DFT results

| Crystal | System | Functional | Remark | Result |
|---|---|---|---|---|
| CH3C(C)C(C)CH2* + O* → CH2C(C)C(C)CH2* + OH* step on the (10-15) surface of Ru | - | optB88-vdW//rev-vdW-DF2 | not checked against measurements | reaction energy at infinite separation of the adsorbed species 0.28 eV |
| the reaction SiH3F* → SiH3* + F* on Mo(110) | - | r2SCAN+rVV10//rev-vdW-DF2 | not checked against measurements | reaction energy at infinite separation of the adsorbed species 0.17 eV |
| hydroxylated monoclinic-phase HfO2 (-111), OH site density 2.3 per nm² terminal plus 2.3 per nm² bridging | reaction O-H* + O-HfI3* → (O)2HfI2* + HI (later ligand exchange; following O-H* + HfI4 → O-HfI3* + HI; the grafted Hf is bonded to two O and one OH of the surface), lateral cell area of 1.31 nm² | RPBE//r2SCAN+rVV10 | not checked against measurements | E_rxn to fully separated products 0.88 eV; ΔEr at the best site identified, products at infinite separation 0.80 eV; reaction energy with products still adsorbed 0.86 eV; ΔE_des of the gaseous product 0.02 eV |
| amorphous SiO2 film surface with an areal OH density of 4.1/nm² | reaction O-H* + SiH(NMe2)3 → O-SiH(NMe2)2* + HNMe2 (SiH(NMe2)3 = tris(dimethylamino)silane) at a full inhibitor layer of (dimethylamino)trimethylsilane (bound by SiMe3(NMe2) + H* → SiC3H9* + C2H7N; 2.8 per nm²), slab cell with a surface area of 1.45 nm² | r2SCAN+rVV10 | not checked against measurements; one patch of a glass that a learned potential made; the by-product is still bonded; the slab has a lower form | ΔE (separated reactants → intermediate with by-product still attached) 1.29 eV |